Within HISS, the oxygen-vacancy–fluorine complex near the interface of o-HfO2(100) grown on a-SiO2 (offset 0.7 Å from interface no. 1 toward the interior of the orthorhombic HfO2) (remark: one site in one model; the same calculation in HSE06 missed its lab check) is found to have a trap level Et(+1/-1) referenced to EV of orthorhombic HfO2 of 6.54 eV.